DFT results

HfNb₄C₅ (I4/m)
functional: r²SCAN
bulk modulus: 299 GPa

MnAg2Au2 (C2/m)
functional: r²SCAN
shear modulus: 35 GPa
Young's modulus: 96 GPa

brizziite (sodium antimonate), (0001) slab
functional: r²SCAN
ionization energy: 5.63 eV

YFe₂AlC (Cmcm), ISPIN = 1
functional: r²SCAN
volume: 13.8 Å³/atom

BaNb₂Co₂As₄ (Imma)
functional: r²SCAN
volume: 20.8 Å³/atom

Sr₁₀Ni₅O₁₉ (Immm)
functional: r²SCAN
density: 5.52 g/cm³
energy above competing phases: 29 meV/atom
cohesive energy: 5.05 eV/atom
states at Fermi level: 0.22 per eV per atom

HfW₂O₆ (P3̄1m)
functional: r²SCAN
largest atomic moment: 0.38 μB
magnetisation: 0.00 T
size of the spin polarisation at Fermi level: 0.00 %
lead of parallel spins over the best other order: -10 meV per magnetic atom

Al₄GeO₈ (P2₁/c)
functional: HSE
energy of formation: -2.79 eV/atom